| Crystal | Symmetry | Functional | Bulk elastic modulus [GPa] |
|---|---|---|---|
| Br1 Ca1 Cl1 H4 O2 | Imm2, No. 44 | MACE-MPA-0 (machine-learned potential) | 20 |
| Ca1 Ga1 Zn1 | P63/mmc, No. 194 | HSE06 | 45 |
| SrIn4AgPd2 | Immm | PET-OMat-S (machine-learned potential) | 60 |
| GaAl4PSb4 | R3m | PBEsol | 58 |
| Ir1 Pt1 Sc1 Sn1 | I-4m2, No. 119 | PET-MAD-S 1.6 (machine-learned potential) | 165 |
| Ag1 Al1 Zr2 | Pmmm, No. 47 | PBEsol | 114 |
| ordered Sr1.5Ca0.5SnO4 | Pm, No. 6 | HSE06 | 118 |
| Ag2 La1 Y3 | P4/mmm, No. 123 | MACE-MPA-0 (machine-learned potential) | 43 |
| Al2 Ge1 Ni2 | P-3m1, No. 164 | MACE-MPA-0 (machine-learned potential) | 141 |
| TaW3Mo4 | Pmmm | PET-OMat-S (machine-learned potential) | 263 |
| Sc2S2Te | Immm | MACE-MPA-0 (machine-learned potential) | 43 |
| Au1 Cd1 Ga1 Te3 | Cm, No. 8 | MACE-MPA-0 (machine-learned potential) | 40 |
| ordered Ba2AuAs0.5P0.5 | P2/m, No. 10 | PET-MAD-S 1.6 (machine-learned potential) | 33 |
| K1 Na1 S1 | P4/nmm, No. 129 | PET-OMat-S+D3(BJ) (machine-learned potential) | 25 |
| Al3 Cd1 Ge2 Y3 | P-62m, No. 189 | PET-MAD-S 1.6 (machine-learned potential) | 75 |
| ordered WSe0.5STe0.5 | P1, No. 1 | HSE06+D3(BJ) | 72 |